1. Cu2MnSiSe4 [I-42m], +1.6% biaxial strain in the (001) plane, other dimensions held: DFT-r2SCAN calculated Eg 0.9 eV